Calculated properties

a-InGaZnO4, In atom (neighbours O at 2.08, 2.10, 2.13, 2.15 and 2.16 Å; nearest metal Zn at 2.94 Å; 4.05 Å from the defect) at interstitial H (charge 0; as H on metal; nearest metals Zn at 1.6 Å, In at 2.0 Å, Zn at 2.5 Å, Zn at 2.7 Å and Ga at 3.0 Å) / r²SCAN (remark: a learned potential made the glass; the structure isn't a minimum in HSE06; this form is never the stable one in HSE06) / site-projected s spin magnetisation (PAW sphere) -0.001 electrons / p spin population ρp inside the atom's PAW sphere 0.000 electrons / d contribution to the atomic spin moment inside the PAW sphere 0.001 electrons
a-InGaZnO (In:Ga:Zn = 1:3:2), Zn atom (neighbours O at 1.92, 1.96, 2.03 and 2.49 Å; nearest metal Ga at 2.82 Å; 1.78 Å from the defect) at an O vacancy (charge +1; the missing O was bonded to 1 In, 1 Ga and 2 Zn; nearest metals Ga at 1.6 Å, Zn at 1.8 Å, In at 2.6 Å, Zn at 2.8 Å and Ga at 3.4 Å) / r²SCAN (remark: a learned potential made the glass; this form is never the stable one in HSE06) / site-projected s spin magnetisation (PAW sphere) 0.018 electrons / p spin population ρp inside the atom's PAW sphere 0.022 electrons / d contribution to the atomic spin moment inside the PAW sphere 0.010 electrons
a-InGaZnO (In:Ga:Zn = 5:1:6), In atom (neighbours O at 2.08, 2.09, 2.18, 2.21 and 2.46 Å; nearest metal Zn at 2.99 Å; 2.4 Å from the defect) at an O vacancy (charge +1; the missing O was bonded to 4 In; nearest metals In at 1.7 Å, In at 2.2 Å, In at 2.3 Å, In at 2.4 Å and Zn at 3.7 Å) / r²SCAN (remark: a learned potential made the glass; it may ionize in a larger cell; this form is never the stable one in HSE06) / site-projected s spin magnetisation (PAW sphere) 0.015 electrons / p spin population ρp inside the atom's PAW sphere 0.002 electrons / d contribution to the atomic spin moment inside the PAW sphere 0.004 electrons
amorphous Ga-Zn oxide (Ga:Zn = 1:1), Zn atom (neighbours O at 1.85 and 2.04 Å; nearest metal Ga at 2.76 Å; 2.39 Å from the defect) with the most spin in its sphere at an O vacancy holding one H (charge 0; as H on metal; the missing O was bonded to 2 Ga and 1 Zn; nearest metals Ga at 1.8 Å, Ga at 2.0 Å, Zn at 2.4 Å, Ga at 3.6 Å and Ga at 3.7 Å) / LAK on r2SCAN geometries (remark: a learned potential made the glass; this form is never the stable one in HSE06) / site-projected s spin magnetisation (PAW sphere) 0.154 electrons / p spin population ρp inside the atom's PAW sphere 0.082 electrons / d contribution to the atomic spin moment inside the PAW sphere -0.007 electrons